Task: estimate the r2SCAN result for Gd2WO6 [P2/c].
Answer: one-dimensional rms displacement of Gd atoms at 298 K 0.066 Å, one-dimensional rms displacement of W atoms at 298 K 0.056 Å and one-dimensional rms displacement of O atoms at 298 K 0.079 Å